Within HSE06, Ge in Cmmm is found to have a density of states within about 0.4 eV of the Fermi level of 0.342 states/eV per atom and a highest zone-centre vibration of the computed cell of 163.9 cm⁻¹.
rhombohedral W2HfSi2C5 in R3m was studied in PET-OMat-S (machine-learned potential), where its lowest optical phonon at the zone centre (negative if imaginary) equals 38.82 cm⁻¹.
Within LDA, Z-phase CrNbN (under uniaxial strain of +2% in the [001] direction, other dimensions fixed) is found to have a density of states within about 0.2 eV of the Fermi level of 0.366 states/eV per atom, an energy relative to the unstrained cell of 6.977 meV/atom and a uniaxial stress, positive in tension of 10.46 GPa.
Within r²SCAN, rhombohedral B4P2AsSb in R3m (12 GPa) is found to have a volume of 12.8 Å³/atom.
Within PBEsol, CsLuGaF7 in Amm2 is found to have a lowest optical phonon at the zone centre (negative if imaginary) of -27.50 cm⁻¹, a mean electronic relative permittivity of 2.514 and a long-wavelength refractive index (mean over directions) of 1.585.
Within PET-OMat-S (machine-learned potential), tetragonal Ag2PdLiZr8 in I4/mmm (shear strain of +1.5% between the [100] and [001] directions) (remark: without LO-TO splitting) is found to have a highest zone-center phonon frequency of 382 cm-1.
YZrIr2Al in I-4m2 (-2.4% uniaxial strain along [001]) was studied in r²SCAN, where its mean transverse strain equals 1.028 %.
rhombohedral ordered Mg0.4Zn0.6S in R3m (shear strain of +1.12% between the [1-100] and [11-20] directions) was studied in HSE06, where its calculated band gap equals 3.48 eV.
Within B1WC, tetragonal LuSi2TaO8 in I-4m2 is found to have a calculated smallest direct gap of 5.130 eV.
HfTi2GeO8 in C2/m was studied in HSE06, where its calculated smallest direct gap equals 3.411 eV.
Ti2FeIr2PtAl2 in P-4m2 was studied in HSE06, where its net magnetic moment equals 0.10 μB/atom.
trigonal CdPb2I6 in P-31m ((0001) plane strained biaxially by -2.25%, remaining dimensions unchanged) was studied in PET-OMAD-S+D3(BJ) (machine-learned potential) (remark: without LO-TO splitting), where its highest zone-center phonon frequency equals 132 cm-1.